Computed values

| crystal | theory | remark | result |
|---|---|---|---|
| hexagonal NbAu<sub>2</sub> (10-10) on cubic NiSi<sub>2</sub> (110) | r2SCAN+rVV10 | - | W<sub>sep</sub> 3.56 J/m²; minimum interfacial distance 2.45 Å; contact potential difference Φ(NbAu<sub>2</sub>) − Φ(NiSi<sub>2</sub>) -0.61 eV |
| monoclinic As<sub>2</sub>Se<sub>3</sub> (010) on cubic SnTe (110) | r2SCAN+rVV10 | - | W<sub>sep</sub> 0.37 J/m²; minimum interfacial distance 3.37 Å; interfacial dipole -0.09 eV |
| 4H SiC (11-20) on orthorhombic GeAsSe (001) | r2SCAN+rVV10 | - | W<sub>sep</sub> 1.01 J/m²; minimum interfacial distance 2.06 Å; interfacial dipole 0.63 eV |
| crystalline Ir in contact with a-HfSiO<sub>4</sub>, with 4.5 interfacial O atoms per nm² | r2SCAN with HSE06 band edges | a learned potential made the glass; doubtful | p-type Schottky barrier height 2.927 eV |
| TiAl/ZnSe (001) metal-semiconductor junction | DFT-r2SCAN | - | γ<sub>int</sub> 0.31 J/m² |
| crystalline Zr<sub>3</sub>Nb in contact with a-ZrO<sub>2</sub>, with 4.5 interfacial O atoms per nm² | DFT-r2SCAN | a learned potential made the glass | workfunction of the detached gate metal 3.979 eV; unrelaxed work of adhesion 4.206 J/m² |
| Hf<sub>3</sub>Pt in contact with a-SiO<sub>2</sub> | r2SCAN with HSE06 band edges | a learned potential made the glass; doubtful | p-type Schottky barrier height 5.535 eV |
| antimonene/ZnPS<sub>3</sub> bilayer | r2SCAN+rVV10 | - | interlayer adhesion energy 11.77 meV Å⁻²; vdW gap width 3.727 Å; interfacial dipole 0.094 eV |